Calculated properties

According to GGA-PBEsol, ordered ZnSe$_{0.25}$S$_{0.75}$ in P-43m has a mean electronic relative permittivity of 6.387, a long-wavelength refractive index (mean over directions) of 2.527 and a birefringence (extraordinary less ordinary index) of 0.000.
According to GGA-PBE, rhombohedral lanthanum gallium oxide has a mean electronic relative permittivity of 4.976.